Simulation summary

## SrCa5O6 (C2/m), at 600 K
DFT (r2SCAN) results
frequency below which phonons contribute 50% of κL: 79 cm⁻¹
frequency below which phonons contribute 90% of κL: 232 cm⁻¹

## SrRuSbO6 (P312), at 300 K
DFT (r2SCAN) results
frequency below which phonons contribute 50% of κL: 72 cm⁻¹
frequency below which phonons contribute 90% of κL: 184 cm⁻¹

## BaCaMg2Si2 (P-3m1), at 300 K
DFT (r2SCAN) results
frequency below which phonons contribute 50% of κL: 49 cm⁻¹
frequency below which phonons contribute 90% of κL: 232 cm⁻¹

## Ga2TeSe2 (I4_1md), at 300 K
r2SCAN+rVV10 results
frequency below which phonons contribute 50% of κL: 23 cm⁻¹
frequency below which phonons contribute 90% of κL: 101 cm⁻¹

## Hf2Pd2GaSb (I-42d), at 600 K
DFT (r2SCAN) results
frequency below which phonons contribute 50% of κL: 46 cm⁻¹
frequency below which phonons contribute 90% of κL: 111 cm⁻¹

## ilmenite CdSnO3, at 600 K
DFT (r2SCAN) results
frequency below which phonons contribute 50% of κL: 52 cm⁻¹
frequency below which phonons contribute 90% of κL: 146 cm⁻¹

## SrMnO2I (Cmcm), at 300 K
r2SCAN+U results
frequency below which phonons contribute 50% of κL: 93 cm⁻¹
frequency below which phonons contribute 90% of κL: 342 cm⁻¹

## Zr3NiO (Cmcm), at 600 K
DFT (r2SCAN) results
frequency below which phonons contribute 50% of κL: 68 cm⁻¹
frequency below which phonons contribute 90% of κL: 147 cm⁻¹

## ZnMnAl4Se8 (P-4), at 300 K
r2SCAN+rVV10 results
frequency below which phonons contribute 50% of κL: 40 cm⁻¹
frequency below which phonons contribute 90% of κL: 84 cm⁻¹

## Ba2NiTe4O10Cl2 (P-1), at 300 K
r2SCAN+U results
frequency below which phonons contribute 50% of κL: 37 cm⁻¹
frequency below which phonons contribute 90% of κL: 248 cm⁻¹

## Ti2Ag (I4/mmm), at 600 K
DFT (r2SCAN) results
frequency below which phonons contribute 50% of κL: 81 cm⁻¹
frequency below which phonons contribute 90% of κL: 217 cm⁻¹

## Ba2ScIrO6 (Fm-3m), at 300 K
DFT (r2SCAN) results
frequency below which phonons contribute 50% of κL: 72 cm⁻¹
frequency below which phonons contribute 90% of κL: 195 cm⁻¹

## half-Heusler TaCoSn, at 600 K
DFT (r2SCAN) results
frequency below which phonons contribute 50% of κL: 88 cm⁻¹
frequency below which phonons contribute 90% of κL: 160 cm⁻¹

## Mg2FeTeO6 (P1), at 300 K
r2SCAN+U results
frequency below which phonons contribute 50% of κL: 79 cm⁻¹
frequency below which phonons contribute 90% of κL: 155 cm⁻¹

## SrCu(TeO3)2 (C2/c), at 300 K
DFT (r2SCAN) results
frequency below which phonons contribute 50% of κL: 46 cm⁻¹
frequency below which phonons contribute 90% of κL: 190 cm⁻¹

## HfFeIrGa (F-43m), at 300 K
DFT (r2SCAN) results
frequency below which phonons contribute 50% of κL: 78 cm⁻¹
frequency below which phonons contribute 90% of κL: 167 cm⁻¹

## olivine-type NaErGeO4, at 300 K
DFT (r2SCAN) results
frequency below which phonons contribute 50% of κL: 53 cm⁻¹
frequency below which phonons contribute 90% of κL: 127 cm⁻¹

## CoGe2 (Cmce), at 300 K
DFT (r2SCAN) results
frequency below which phonons contribute 50% of κL: 73 cm⁻¹
frequency below which phonons contribute 90% of κL: 175 cm⁻¹

## inverse spinel CuGa2O4 (Imma), at 300 K
DFT (r2SCAN) results
frequency below which phonons contribute 50% of κL: 72 cm⁻¹
frequency below which phonons contribute 90% of κL: 187 cm⁻¹

## VAu4 (I4/m), at 300 K
DFT (r2SCAN) results
frequency below which phonons contribute 50% of κL: 42 cm⁻¹
frequency below which phonons contribute 90% of κL: 92 cm⁻¹

## CaNiPd3O8 (R-3m), at 300 K
r2SCAN+U results
frequency below which phonons contribute 50% of κL: 79 cm⁻¹
frequency below which phonons contribute 90% of κL: 197 cm⁻¹

## Rb3SbS3 (P2_13), at 300 K
r2SCAN+rVV10 results
frequency below which phonons contribute 50% of κL: 22 cm⁻¹
frequency below which phonons contribute 90% of κL: 42 cm⁻¹

## Cs4SiTe4 (P-43n), at 300 K
r2SCAN+rVV10 results
frequency below which phonons contribute 50% of κL: 14 cm⁻¹
frequency below which phonons contribute 90% of κL: 34 cm⁻¹

## BaCaGa4O8 (Imm2), at 300 K
DFT (r2SCAN) results
frequency below which phonons contribute 50% of κL: 49 cm⁻¹
frequency below which phonons contribute 90% of κL: 225 cm⁻¹

## BaAgCrSe3 (P21/m), at 300 K
DFT (r2SCAN) results
frequency below which phonons contribute 50% of κL: 27 cm⁻¹
frequency below which phonons contribute 90% of κL: 109 cm⁻¹

## Y4Zr3O12 (P-1), at 300 K
DFT (r2SCAN) results
frequency below which phonons contribute 50% of κL: 65 cm⁻¹
frequency below which phonons contribute 90% of κL: 180 cm⁻¹

## BaAl(BO3)F2 (P-62c), at 600 K
DFT (r2SCAN) results
frequency below which phonons contribute 50% of κL: 67 cm⁻¹
frequency below which phonons contribute 90% of κL: 459 cm⁻¹

## Cu3Nb2O8 (P-1), at 300 K
DFT (r2SCAN) results
frequency below which phonons contribute 50% of κL: 63 cm⁻¹
frequency below which phonons contribute 90% of κL: 189 cm⁻¹

## InSiO3 (P-31m), at 300 K
DFT (r2SCAN) results
frequency below which phonons contribute 50% of κL: 56 cm⁻¹
frequency below which phonons contribute 90% of κL: 136 cm⁻¹

## SrCa8As6 (R-3), at 600 K
r2SCAN+rVV10 results
frequency below which phonons contribute 50% of κL: 42 cm⁻¹
frequency below which phonons contribute 90% of κL: 110 cm⁻¹

## La2OTe2 (Ibam), at 300 K
r2SCAN+rVV10 results
frequency below which phonons contribute 50% of κL: 42 cm⁻¹
frequency below which phonons contribute 90% of κL: 113 cm⁻¹

## Ba2HfTiO6 (P4mm), at 600 K
DFT (r2SCAN) results
frequency below which phonons contribute 50% of κL: 77 cm⁻¹
frequency below which phonons contribute 90% of κL: 313 cm⁻¹